First-principles data

crystal & system & method & remark & result \\
\hline
unsupported (112̄0) slab of corundum-type α-Al₂O₃ (space group R3̄c) containing 6 cation layers & indexed on a 4.8 × 4.8 × 13.0 Å cell, with 4 H2O taken up on each face per 36 Å² cell & r2SCAN+rVV10 & not checked against measurements; some molecules are loosely bound and turn easily; sensitive to the arrangement of H; the k-mesh can miss a band edge & electron affinity from the bulk band edge for the surface with the higher vacuum level -0.35 eV; electron affinity measured from the bulk EC to the lower of the two surface vacuum levels -0.87 eV \\
a free-standing (101) film of 6 cation layers cut from polar orthorhombic (Pca21) Hf0.5Zr0.5O2 & polar axis c, Hf and Zr in alternate planes, bare & one-shot HSE06 on r2SCAN+rVV10 orbitals and geometries & not checked against measurements; the k-mesh can miss a band edge & χ (bulk CBM, P⁺ surface) 1.58 eV; bulk-referenced electron affinity (negative polarization face) 2.48 eV \\
freestanding (1̄11)-oriented monoclinic ZrO₂ (P21/c) thin film with a thickness of 5 cation layers & 2×1 cell, bare & r2SCAN+rVV10 & not checked against measurements; the k-mesh can miss a band edge & depth of the bulk conduction band minimum below the mean vacuum level of the two faces 3.02 eV \\
(100) slab in vacuum with 5 cation layers cleaved from bulk α-PbO₂-type TiO₂ (space group Pbcn) & indexed on a 4.5 × 5.5 × 4.9 Å cell, bare & r2SCAN+rVV10 & not checked against measurements; the k-mesh can miss a band edge & depth of the bulk conduction band minimum below the mean vacuum level of the two faces 5.14 eV \\
freestanding (1̄01)-oriented monoclinic HfO₂ (P21/c) thin film with a thickness of 8 cation layers & bare & one-shot HSE06 on r2SCAN+rVV10 orbitals and geometries & not checked against measurements; the k-mesh can miss a band edge & depth of the bulk conduction band minimum below the mean vacuum level of the two faces 2.02 eV \\